Computed values

| Formula | Symmetry | System | Theory | Remark | Result |
|---|---|---|---|---|---|
| Mn2ZrTiO6 | R3 | - | MACE-MPA-0 (machine-learned potential) | without LO-TO splitting | highest-frequency Γ mode without LO–TO splitting 715 cm-1 |
| cubic Ni$_6$FeMn | Fm$\bar{3}$m | biaxially strained by -2.25% in the (001) plane, cell otherwise fixed | DFT (PBE) | - | near-Fermi-level density of states (DOS, window half-width ≈ 0.2 eV) 0.780 states/eV per atom; spin polarization around the Fermi energy -25.93 %; maximum spin magnetic moment on a single atom 2.982 Bohr magnetons |